Formula; Space group; System; Method; ΔE_sub [eV]
silicon carbide (SiC); P3m1, trigonal; germanium-on-carbon substitution (GeC) (site 1 of 5), 1 out of 35; r2SCAN meta-GGA; 4.61